DFT results

| compound | case | functional | remark | ⁷¹Ga quadrupole coupling constant (C_Q) [MHz] |
|---|---|---|---|---|
| InGaZnO₄ (amorphous, quench rate = 270 K/ps) | Ga atom (bonded to 4 O; 3.47 Å from the defect) at an O vacancy holding one H (charge -1; as H on metal; the missing O was bonded to 1 In and 3 Zn; nearest metals In at 1.6 Å, In at 1.8 Å, Zn at 2.0 Å, Zn at 3.6 Å and In at 3.9 Å) | HSE06 on r2SCAN geometries | such values missed their lab check; a learned potential made the glass; metals trap two of the electrons, and in HSE06 such forms are almost never as stable as charge +1; includes a lasting rearrangement of the glass | -11.3 |